DFT results

Compound & Symmetry & System & Method & Remark & Al-N bond length (most elongated bond of this type) under a tensile strain of 12.5% [Å] & Al-N bond length (most elongated bond of this type) under a tensile strain of 13.8% [Å] & Al-N bond length (most elongated bond of this type) under a tensile strain of 15% [Å] \\
\hline
AlN & P63mc & ordered alloy with Si on 1 of 8 Al sites, wurtzite structure, neutral Al7SiN8 cell of symmetry P3m1, in tension along [0001], other stresses relaxed & r2SCAN & run without spin, though a magnetic state lies lower at the highest stress & 2.241 & 2.341 & 2.495 \\